DFT results

Ti3ZrSi4 (space group #25)
functional: r2SCAN
density of states within about 0.2 eV of the Fermi energy: 0.420 states/eV per atom

Nb2TiZrN4 (space group #160), (0001)-plane biaxial strain: -1%
functional: optB88-vdW
density of states within about 0.2 eV of the Fermi energy: 0.415 states/eV per atom

MnCu3 (space group Cmmm), -1.5% uniaxial strain along [010]
functional: PBE
remark: not the ground state
density of states within about 0.2 eV of the Fermi energy: 0.457 states/eV per atom
average vF: 4.472 10⁵ m/s
spin polarization near EF: -36.83 %
largest atomic spin magnetic moment: 3.372 Bohr magnetons

CdMg2Cu3Sb4 (space group #111)
functional: r2SCAN+rVV10
density of states within about 0.2 eV of the Fermi energy: 0.372 states/eV per atom

Ru2CaSrO6 (space group #44), uniaxial ε_[100] = +2%, ε⊥ = 0
functional: WC
density of states within about 0.2 eV of the Fermi energy: 0.507 states/eV per atom
spin polarization near EF: -31.79 %
largest atomic spin magnetic moment: 1.246 Bohr magnetons

PbSiAs2 (space group #160), constrained to the PbSiSb2 lattice
functional: PW91
density of states within about 0.2 eV of the Fermi energy: 0.553 states/eV per atom
average vF: 6.071 10⁵ m/s

SnLiSb (space group #36)
functional: PBEsol
density of states within about 0.2 eV of the Fermi energy: 0.291 states/eV per atom

potarite (HgPd) (space group #123), ε_biax = +4.5% in the (001) plane, all other strains zero
functional: WC
density of states within about 0.2 eV of the Fermi energy: 0.373 states/eV per atom
average vF: 7.658 10⁵ m/s
E_strained − E_unstrained: 55.94 meV atom⁻¹
average in-plane normal stress (+ tensile, − compressive): 10.11 GPa